Calculated properties

Hf<sub>4</sub>AuGeC<sub>2</sub> in #187, (0001)-plane biaxial strain: -1.5%
functional: HSE06 hybrid DFT
average volume per atom: 15.9 A^3/atom

Cs<sub>4</sub>CdAs<sub>2</sub> in #166
functional: HSE06 hybrid DFT
calculated band gap E<sub>g</sub>: 1.10 eV

LiBaCoH6 in F-43m
functional: M05
calculated E<sub>g</sub> (direct): 4.819 eV

Hf<sub>2</sub>ZrGeO<sub>8</sub> in #65
functional: r2SCAN meta-GGA
v<sub>t</sub> (polycrystal): 3.874 km/s
Debye temperature from elastic constants: 566.0 K

Ag<sub>3</sub>TaSSe<sub>3</sub> in #160, (11-20)-plane biaxial strain: -1%
functional: r2SCAN meta-GGA
remark: doubtful
electron effective mass m*: 0.56 m0

Ba3SiS4O in R3m, at 2 GPa
functional: PBEsol+D3
average volume per atom: 25.7 A^3/atom

Nb<sub>2</sub>GeSTe in #156
functional: rev-vdW-DF2
average volume per atom: 21.5 A^3/atom

RbAg<sub>3</sub>I<sub>6</sub> in #65, pressure: 3 GPa
functional: DFT (PBEsol)
average volume per atom: 32.0 A^3/atom

hexagonal lanthanum oxysulfide, [1-100] axis strained uniaxially by -1%
functional: MS2
calculated E<sub>g</sub> (direct): 3.469 eV

Zr<sub>2</sub>S<sub>3</sub>Se in #42, pressure: 4 GPa
functional: GFN1-xTB (tight binding)
calculated band gap E<sub>g</sub>: 0.00 eV

MnAu5 in Amm2
functional: r2SCAN meta-GGA
remark: not the ground state
formation energy: -0.11 eV per atom

SnGeSe<sub>2</sub> in #166
functional: DFT (PBEsol)
calculated band gap E<sub>g</sub>: 0.00 eV

Ti<sub>2</sub>GaC in #160
functional: SOGGA11
average volume per atom: 14.3 A^3/atom

Ce<sub>2</sub>Pt<sub>4</sub>ZnPb<sub>3</sub> in #115
functional: r2SCAN meta-GGA
remark: doubtful: it includes the strain energy of another functional's geometry
formation energy: -0.55 eV per atom

Cd<sub>2</sub>Pb in #225
functional: vdW-DF-cx
lowest zone-center optical phonon frequency (negative if imaginary): 91.13 cm⁻¹

C<sub>23</sub>H<sub>12</sub>F<sub>3</sub>NO<sub>6</sub>Se<sub>4</sub> in #2
functional: rVV10
directionally averaged hole effective mass (harmonic mean): 2.898 m0
Hill shear modulus: 4.91 GPa
Hill Young's modulus E<sub>H</sub>: 13.17 GPa
ν<sub>VRH</sub>: 0.342